Relaxed structures from a DFT study of Mg on Al's site at the Al core of the 30° Shockley partial in AlAs (F-43m)

They can include metastable forms and reference structures, such as a clean host or a free molecule. Learned potentials proposed many of the starting structures, and made any amorphous part.

The defect in the dipole's cell (Al287As288Mg, charge -1), relaxed in r2SCAN:
576
Lattice="21.4726 -19.6914 0.9582 20.3661 19.6914 -0.876 0 0 16.0645" pbc="T T T"
As 12.514 9.422 -0.377
Al 14.852 10.231 -0.253
Al 28.766 10.245 -0.316
As 17.217 6.142 -0.204
As 24.187 6.13 -0.174
Al 26.508 6.936 -0.219
Al 19.544 6.951 -0.171
As 19.515 9.409 -0.185
As 26.465 9.399 -0.233
Al 21.838 10.221 -0.179
As 14.878 12.692 -0.229
Al 17.211 13.511 -0.153
Al 24.15 13.497 -0.176
Al 17.284 3.688 -0.138
Al 24.247 3.672 -0.119
As 21.835 12.681 -0.145
As 17.277 15.97 -0.064
As 24.171 15.958 -0.1
Al 15.236 0.417 0.038
Al 22.064 0.399 0.028
Al 19.608 16.807 -0.041
As 12.992 -0.46 0.125
Al 26.91 -2.854 0.226
Al 13.014 -2.924 0.28
As 29.343 -6.949 0.382
As 31.695 -3.595 0.371
Al 10.742 -6.309 0.465
Al 31.672 -6.075 0.474
As 10.777 -3.895 0.469
As 8.397 -7.004 0.59
Al 6.101 -2.898 0.711
Al 34.056 -2.821 0.826
As 6.151 -0.424 0.85
Al 3.912 0.446 0.958
As 41.283 -0.422 1.064
Al 38.98 0.411 1.128
As 34.218 -0.389 1.223
As 4.24 2.889 1.207
Al 6.597 3.691 1.272
Al 34.552 3.733 1.445
As 6.655 6.151 1.373
As 32.292 2.991 1.535
As 34.584 6.193 1.516
Al 9 6.941 1.554
Al 11.347 10.271 1.609
As 11.44 2.821 1.665
As 13.707 6.141 1.709
Al 29.97 7.015 1.68
As 29.931 9.467 1.665
As 9.597 -0.613 1.756
Al 13.763 3.683 1.784
As 20.708 6.132 1.844
As 27.673 6.132 1.775
Al 23.03 6.942 1.836
Al 16.041 6.956 1.791
As 16.023 9.415 1.767
As 22.995 9.402 1.824
Al 18.353 10.229 1.821
Al 25.313 10.212 1.785
As 25.299 12.672 1.815
As 30.08 -0.42 1.932
As 18.454 2.861 1.892
As 25.403 2.858 1.885
Al 20.774 3.675 1.904
Al 27.721 3.66 1.858
As 18.366 12.689 1.857
Al 20.689 13.509 1.874
Al 23.059 16.804 1.936
As 23.248 -0.424 2.037
Al 25.556 0.403 2.007
As 20.741 15.97 1.959
As 16.302 -0.414 2.101
Al 11.786 0.406 2.054
Al 18.606 0.409 2.053
As 18.762 -16.817 2.208
Al 21.073 -15.988 2.17
As 21.144 -13.527 2.246
Al 21.136 -6.151 2.25
As 21.076 -3.694 2.179
Al 16.436 -2.872 2.209
Al 23.393 -2.877 2.183
Al 16.517 -12.696 2.306
Al 23.464 -12.708 2.255
As 16.532 -10.236 2.332
As 23.491 -10.247 2.282
Al 18.842 -9.424 2.285
Al 25.817 -9.43 2.325
As 18.821 -6.965 2.268
As 25.811 -6.971 2.296
As 14.138 -3.705 2.308
As 28.098 -3.689 2.272
Al 30.422 -2.816 2.305
Al 32.219 0.697 2.291
Al 14.179 -6.167 2.351
Al 28.14 -6.143 2.366
Al 9.563 -3.015 2.397
As 30.496 -10.274 2.468
Al 11.891 -9.455 2.468
As 11.879 -7.002 2.496
As 32.84 -6.945 2.513
Al 7.24 -6.205 2.614
Al 35.186 -6.16 2.729
As 7.253 -3.752 2.668
Al 7.502 0.418 2.737
As 35.244 -3.705 2.815
Al 37.593 -2.883 2.91
As 2.845 -0.422 2.974
Al 0.552 0.42 3.032
As 37.82 -0.43 3.112
Al 35.512 0.376 3.212
As 7.821 2.828 3.265
As 35.654 2.857 3.443
Al 33.412 7.008 3.541
Al 10.189 3.596 3.606
As 10.182 6.079 3.591
As 12.514 9.419 3.641
Mg 31.171 3.783 3.682
As 31.109 6.318 3.666
Al 12.512 6.944 3.695
Al 28.785 10.242 3.699
As 28.808 2.813 3.848
As 14.941 2.858 3.832
As 17.212 6.134 3.813
As 24.195 6.132 3.84
Al 19.541 6.947 3.846
Al 26.515 6.946 3.784
As 19.517 9.407 3.83
As 26.475 9.409 3.781
Al 14.85 10.235 3.765
Al 21.841 10.223 3.836
As 14.87 12.698 3.793
Al 24.166 13.507 3.839
As 21.942 2.857 3.921
Al 17.275 3.676 3.882
Al 24.256 3.671 3.896
As 21.848 12.686 3.87
Al 17.203 13.513 3.867
As 24.219 15.974 3.914
As 26.658 -0.455 4.047
Al 22.091 0.402 4.035
Al 28.947 0.383 3.964
As 17.259 15.971 3.961
Al 19.588 16.805 3.979
As 19.791 -0.419 4.054
Al 15.082 0.41 4.076
As 22.227 -16.81 4.17
Al 17.587 -16.001 4.23
Al 24.554 -15.981 4.18
As 17.607 -3.693 4.213
As 24.561 -3.712 4.213
Al 19.913 -2.874 4.18
Al 26.883 -2.886 4.247
As 12.745 -0.427 4.19
As 17.665 -13.533 4.299
As 24.628 -13.521 4.266
Al 19.976 -12.712 4.262
Al 26.96 -12.705 4.33
As 19.998 -10.249 4.291
As 26.996 -10.241 4.346
Al 22.316 -9.433 4.287
As 15.358 -6.966 4.342
As 22.299 -6.975 4.267
Al 24.623 -6.163 4.29
Al 17.663 -6.149 4.278
Al 12.956 -2.883 4.301
As 13.084 -10.237 4.441
Al 15.38 -9.42 4.351
As 29.345 -6.946 4.398
As 31.707 -3.588 4.38
Al 29.331 -9.419 4.451
Al 10.688 -6.15 4.489
Al 31.675 -6.071 4.487
As 10.644 -3.656 4.501
As 8.393 -6.991 4.609
Al 6.174 -2.897 4.722
Al 34.088 -2.851 4.827
As 6.438 -0.43 4.816
Al 4.097 0.415 4.943
Al 32.286 0.685 4.893
As 41.216 -0.423 5.093
Al 38.917 0.414 5.163
As 4.271 2.872 5.213
As 34.425 -0.455 5.251
Al 6.616 3.68 5.271
As 6.665 6.144 5.377
Al 34.555 3.738 5.497
As 34.588 6.195 5.524
Al 9.005 6.941 5.563
Al 11.347 10.273 5.624
As 11.396 2.791 5.705
As 13.695 6.123 5.729
Al 29.963 7.026 5.668
As 29.928 9.474 5.709
As 32.33 2.936 5.772
Al 13.739 3.657 5.81
Al 27.694 3.665 5.811
As 27.667 6.137 5.785
Al 16.032 6.946 5.806
Al 23.032 6.941 5.847
As 16.02 9.407 5.781
As 22.994 9.4 5.839
Al 18.351 10.225 5.835
Al 25.312 10.208 5.798
As 25.294 12.667 5.836
As 30.265 -0.366 5.945
As 18.459 2.861 5.906
As 25.385 2.855 5.922
Al 20.778 3.674 5.919
As 20.71 6.132 5.859
As 18.368 12.685 5.868
Al 20.691 13.508 5.884
Al 23.065 16.809 5.936
Al 18.621 0.407 6.037
Al 25.521 0.398 6.034
As 20.747 15.969 5.963
As 16.323 -0.421 6.054
As 23.221 -0.429 6.069
As 18.75 -16.816 6.222
Al 21.064 -15.986 6.185
As 21.071 -3.696 6.204
Al 16.437 -2.877 6.209
Al 23.388 -2.881 6.203
As 21.14 -13.525 6.263
Al 16.521 -12.695 6.323
Al 23.46 -12.7 6.272
As 23.491 -10.24 6.298
Al 18.841 -9.425 6.305
Al 25.819 -9.423 6.344
As 18.818 -6.966 6.291
As 25.818 -6.963 6.313
Al 14.182 -6.172 6.35
Al 21.134 -6.153 6.27
As 14.139 -3.713 6.286
As 28.119 -3.672 6.283
Al 30.447 -2.784 6.313
Al 11.656 0.391 6.272
As 16.532 -10.235 6.353
Al 11.89 -9.46 6.444
As 11.881 -7.008 6.444
Al 28.149 -6.131 6.382
As 30.498 -10.274 6.482
As 32.837 -6.942 6.53
Al 7.235 -6.217 6.641
Al 9.536 -3.012 6.634
As 7.23 -3.769 6.723
Al 35.18 -6.155 6.756
As 35.228 -3.697 6.858
Al 37.577 -2.874 6.937
As 2.874 -0.415 6.918
Al 0.574 0.42 7
Al 7.369 0.443 6.959
As 37.769 -0.418 7.172
As 9.54 -0.604 7.256
Al 35.463 0.443 7.291
As 7.783 2.863 7.302
As 35.699 2.896 7.478
Al 33.419 6.992 7.546
Al 10.166 3.614 7.636
As 10.175 6.092 7.609
Al 31.133 3.743 7.681
As 31.105 6.204 7.663
Al 12.509 6.948 7.71
As 12.514 9.422 7.656
Al 28.765 10.245 7.722
As 14.963 2.86 7.845
As 28.851 2.885 7.833
As 17.217 6.142 7.828
Al 26.506 6.938 7.794
As 19.515 9.409 7.846
As 26.464 9.4 7.8
Al 14.852 10.232 7.779
As 14.879 12.693 7.805
Al 29.031 0.437 7.902
As 21.931 2.853 7.945
Al 17.284 3.687 7.895
Al 24.243 3.671 7.921
As 24.186 6.13 7.859
Al 19.544 6.951 7.86
Al 21.838 10.221 7.85
As 21.836 12.681 7.886
Al 17.211 13.512 7.879
Al 24.15 13.497 7.855
As 24.172 15.957 7.932
As 26.725 -0.411 8.032
As 17.277 15.971 7.967
Al 19.609 16.806 7.99
As 19.753 -0.419 8.08
Al 15.236 0.417 8.071
Al 22.063 0.397 8.062
As 22.235 -16.81 8.176
Al 24.563 -15.983 8.183
As 17.586 -3.692 8.232
As 24.582 -3.691 8.227
Al 19.897 -2.874 8.198
As 12.992 -0.46 8.158
Al 17.627 -15.989 8.261
As 17.675 -13.524 8.318
As 24.632 -13.523 8.272
Al 19.984 -12.704 8.281
Al 26.966 -12.714 8.339
As 20.006 -10.243 8.308
Al 22.323 -9.425 8.305
As 22.311 -6.966 8.283
Al 17.647 -6.152 8.296
Al 24.634 -6.148 8.306
Al 13.014 -2.925 8.313
Al 26.907 -2.858 8.253
As 26.998 -10.248 8.361
Al 15.358 -9.431 8.367
As 15.335 -6.97 8.361
As 29.342 -6.949 8.415
As 31.69 -3.592 8.399
As 13.045 -10.237 8.455
Al 29.331 -9.423 8.467
Al 10.742 -6.309 8.497
Al 31.671 -6.074 8.505
As 10.777 -3.896 8.503
As 8.396 -7.004 8.63
Al 6.102 -2.898 8.743
Al 34.046 -2.812 8.856
As 6.152 -0.424 8.882
Al 3.913 0.446 8.989
As 41.285 -0.422 9.096
Al 38.983 0.412 9.157
As 4.242 2.89 9.238
As 34.214 -0.37 9.251
Al 6.599 3.691 9.304
As 6.657 6.152 9.405
Al 34.548 3.743 9.5
As 34.583 6.196 9.54
Al 9.002 6.942 9.586
Al 11.348 10.273 9.641
As 11.439 2.821 9.697
As 32.238 3.028 9.69
As 13.707 6.141 9.741
Al 29.957 7.004 9.681
As 29.934 9.455 9.708
As 9.597 -0.613 9.789
Al 13.762 3.683 9.816
As 27.662 6.141 9.803
Al 16.04 6.956 9.823
As 16.024 9.415 9.799
Al 25.309 10.214 9.815
As 25.298 12.674 9.848
As 30.078 -0.423 9.947
As 18.451 2.861 9.926
As 25.416 2.859 9.929
Al 20.77 3.676 9.94
Al 27.727 3.677 9.86
As 20.706 6.133 9.877
Al 23.028 6.945 9.866
As 22.992 9.404 9.856
Al 18.353 10.229 9.852
As 18.366 12.689 9.888
Al 20.689 13.509 9.905
Al 25.563 0.403 10.036
As 20.742 15.97 9.99
Al 23.06 16.804 9.967
As 16.301 -0.416 10.134
As 23.253 -0.421 10.071
Al 11.786 0.406 10.086
Al 18.605 0.408 10.087
As 18.781 -16.818 10.244
Al 21.087 -15.986 10.204
As 21.078 -3.692 10.213
Al 16.435 -2.874 10.242
Al 23.397 -2.874 10.215
As 21.148 -13.525 10.278
Al 16.523 -12.696 10.337
Al 23.468 -12.705 10.287
As 23.493 -10.244 10.315
Al 18.841 -9.424 10.318
As 18.821 -6.965 10.3
As 25.812 -6.967 10.329
Al 21.137 -6.149 10.283
As 14.137 -3.709 10.341
As 28.098 -3.684 10.303
Al 30.423 -2.821 10.337
Al 32.213 0.672 10.333
As 16.529 -10.237 10.363
Al 25.819 -9.427 10.358
Al 14.177 -6.17 10.382
Al 28.141 -6.14 10.399
Al 9.563 -3.015 10.43
As 30.498 -10.273 10.501
Al 11.891 -9.458 10.494
As 11.877 -7.006 10.528
As 32.841 -6.941 10.545
Al 7.237 -6.202 10.648
As 7.252 -3.749 10.702
Al 35.185 -6.153 10.76
As 35.241 -3.694 10.845
Al 7.502 0.419 10.769
Al 37.595 -2.882 10.941
As 2.848 -0.423 11.006
As 37.823 -0.429 11.143
Al 0.556 0.42 11.064
Al 35.518 0.377 11.242
As 7.821 2.829 11.298
As 35.675 2.857 11.469
Al 10.189 3.596 11.638
As 10.183 6.08 11.623
Al 33.431 6.989 11.571
Al 31.145 3.834 11.708
As 31.097 6.267 11.695
Al 12.512 6.945 11.726
As 12.514 9.42 11.673
Al 28.779 10.243 11.732
As 17.211 6.134 11.845
Al 26.507 6.953 11.816
As 26.47 9.413 11.814
Al 14.85 10.237 11.795
As 14.87 12.7 11.821
As 14.939 2.857 11.864
As 28.887 2.865 11.863
Al 17.271 3.676 11.915
Al 24.257 3.675 11.93
As 24.192 6.135 11.872
Al 19.539 6.949 11.878
As 19.515 9.408 11.863
Al 21.838 10.225 11.868
As 21.846 12.688 11.902
Al 17.204 13.513 11.898
Al 24.164 13.508 11.872
As 24.218 15.975 11.946
Al 28.999 0.388 11.997
As 21.945 2.858 11.954
As 17.261 15.972 11.991
Al 19.59 16.804 12.01
As 19.793 -0.42 12.087
As 26.691 -0.416 12.08
Al 15.081 0.409 12.109
Al 22.093 0.403 12.068
As 22.238 -16.81 12.203
Al 24.562 -15.979 12.212
As 17.606 -3.698 12.246
As 24.576 -3.693 12.246
Al 19.912 -2.875 12.212
As 12.744 -0.428 12.223
Al 17.608 -15.996 12.259
As 17.671 -13.53 12.331
As 24.632 -13.519 12.298
Al 19.983 -12.707 12.294
As 20.001 -10.244 12.323
Al 22.32 -9.426 12.319
As 22.306 -6.966 12.299
Al 17.659 -6.155 12.311
Al 24.631 -6.15 12.323
Al 12.955 -2.885 12.333
Al 26.9 -2.862 12.28
Al 26.963 -12.702 12.362
As 26.998 -10.238 12.379
Al 15.371 -9.434 12.384
As 15.352 -6.978 12.375
As 29.347 -6.942 12.431
As 31.708 -3.583 12.414
As 13.066 -10.256 12.473
Al 29.333 -9.416 12.484
Al 10.687 -6.152 12.521
Al 31.678 -6.069 12.52
As 10.643 -3.658 12.533
As 8.391 -6.991 12.641
Al 6.172 -2.894 12.754
As 6.439 -0.428 12.849
Al 34.087 -2.843 12.861
Al 32.287 0.668 12.919
Al 4.097 0.416 12.976
As 41.22 -0.423 13.124
Al 38.922 0.413 13.195
As 4.272 2.873 13.247
As 34.43 -0.44 13.29
Al 6.617 3.681 13.304
As 6.666 6.145 13.41
Al 34.575 3.749 13.503
As 34.593 6.2 13.563
Al 9.006 6.941 13.595
As 11.395 2.792 13.738
As 32.285 3.002 13.662
Al 29.952 7.016 13.729
As 29.932 9.463 13.729
Al 11.348 10.274 13.656
Al 13.738 3.657 13.842
As 13.695 6.123 13.761
As 27.658 6.146 13.819
Al 16.032 6.946 13.839
As 16.02 9.408 13.812
Al 25.309 10.209 13.834
As 18.457 2.861 13.936
As 25.41 2.861 13.942
Al 20.775 3.676 13.949
Al 27.719 3.682 13.863
As 20.709 6.133 13.891
Al 23.03 6.944 13.882
As 22.991 9.402 13.871
Al 18.35 10.225 13.868
As 18.367 12.685 13.901
As 25.293 12.667 13.868
Al 20.691 13.508 13.917
As 30.28 -0.357 13.997
As 20.747 15.97 13.997
Al 23.065 16.809 13.969
As 16.322 -0.422 14.085
As 23.231 -0.423 14.1
Al 18.62 0.407 14.069
Al 25.532 0.405 14.071
As 18.764 -16.817 14.248
Al 21.075 -15.984 14.215
As 21.076 -3.693 14.235
Al 16.436 -2.879 14.241
Al 23.393 -2.875 14.236
As 21.143 -13.523 14.295
Al 23.463 -12.697 14.304
As 23.494 -10.237 14.33
Al 18.842 -9.423 14.337
As 18.82 -6.964 14.322
As 25.821 -6.957 14.345
Al 21.136 -6.15 14.302
As 14.138 -3.716 14.317
As 28.125 -3.662 14.318
Al 11.655 0.391 14.304
Al 16.53 -12.692 14.356
As 16.531 -10.234 14.386
Al 25.822 -9.419 14.375
Al 14.182 -6.175 14.383
Al 28.152 -6.124 14.414
Al 30.455 -2.785 14.353
As 30.499 -10.274 14.514
Al 11.892 -9.461 14.483
As 11.88 -7.01 14.475
As 32.838 -6.941 14.562
Al 7.232 -6.214 14.671
Al 9.535 -3.011 14.666
Al 35.182 -6.155 14.785
As 7.229 -3.766 14.754
As 35.231 -3.698 14.885
Al 37.581 -2.876 14.969
As 2.874 -0.414 14.951
Al 0.574 0.421 15.033
Al 7.368 0.444 14.992
As 37.775 -0.421 15.203
As 9.539 -0.604 15.288
Al 35.47 0.433 15.34
As 7.782 2.863 15.336
As 35.697 2.89 15.485
As 10.175 6.092 15.642
Al 33.422 6.992 15.593
Al 10.166 3.614 15.669
Al 31.14 3.745 15.68
As 31.108 6.207 15.705
Al 12.509 6.948 15.743
As 14.963 2.86 15.876
As 28.857 2.889 15.875
Al 29.036 0.443 15.957
As 21.934 2.854 15.968
As 19.754 -0.418 16.11
As 26.729 -0.407 16.069
As 22.233 -16.81 16.211
Al 24.562 -15.982 16.216
Al 19.898 -2.873 16.229
Al 17.625 -15.99 16.275
As 24.632 -13.523 16.305
Al 19.984 -12.704 16.312
As 20.006 -10.243 16.339
Al 22.324 -9.424 16.336
As 22.312 -6.965 16.315
Al 17.647 -6.151 16.328
Al 24.635 -6.146 16.338
As 17.587 -3.691 16.264
As 24.584 -3.689 16.26
As 17.675 -13.525 16.35
Al 26.966 -12.714 16.371
As 26.998 -10.248 16.392
Al 15.359 -9.43 16.403
As 15.335 -6.969 16.394
As 13.046 -10.236 16.492
Al 29.331 -9.423 16.498
